Within r2SCAN meta-GGA, NbNi5Pt6 (Cmmm) is found to have a ΔEf of -0.3 eV per atom. ScCoSn (Cmcm) was studied in r2SCAN meta-GGA, where its ΔEf equals -0.4 eV per atom.